Computed values

monoclinic HfO2 (space group P21/c), Si on Hf's site next to Si on Hf's site, charge -1, spin 1/2, about C1 symmetry, nucleus: Si with 3 O at 1.67 to 1.70 Å, part of the defect and with the most spin / DD-PBE0 on HSE06 geometries (remark: this charge is never the stable one; the isotropic part lacks core polarization) / isotropic HFCC of ²⁹Si: -1646 MHz / anisotropic ²⁹Si hyperfine constant b (A∥ = a + 2b): -58.9 MHz
bare (111)-oriented Rh, band of the symmetric Rh-Al stretch of Al bonded to two C and three Rh (mixed with the motion of the slab's own bonds; one mode per cell) at the reacting site after the step AlMe3 → AlMe2* + Me*, 1.0 nm² cell / DFT (PBEsol) (remark: such values missed their lab check in r2SCAN+rVV10; the product may have lower forms) / harmonic frequency: 304 1/cm
wurtzite-type Al0.86B0.14N(0001) layer contacted on both sides by grounded WSi2(110) electrodes, 8 cation planes thick, ordered alloy with zigzag chains of the rarer cation, tetragonal WSi2 strained to fit the film, single domain / LDA on r2SCAN+rVV10 geometries (remark: the same calculation in r2SCAN+rVV10 missed its lab check; an interface reacted; includes any change in the interface's bonding) / n-type Schottky barrier for P away from the electrode relative to P toward it: 0.48 eV
near-interface V_Ga-H defect in an Al2O3/GaN(0001) stack, 3.4 Å into the GaN from interface 1, the Ga face, (0001), of GaN against Al2O3 / HISS (remark: one site in one model; shallow levels aren't counted; the defect moves or rebonds away from this site; includes a wider rearrangement of the stack) / lowest-energy charge state with the Fermi level at the GaN valence band edge: 5 e / favored charge state under n-type-limit conditions, E_F = E_C of GaN: -2 e